Simulation summary

crystal	space group	functional	result
TiNiBi	Pmma	r2SCAN+rVV10	Ni–Ni nearest-neighbor distance 2.37 Å; nearest-neighbour Ti–Ni distance 2.53 Å; nearest-neighbour Ni–Bi distance 2.65 Å
Y$_{2}$Ce$_{3}$LaN$_{6}$	C2/m	r²SCAN	nearest-neighbour Ce–N distance 2.44 Å; nearest-neighbour Y–N distance 2.49 Å; nearest-neighbour La–N distance 2.60 Å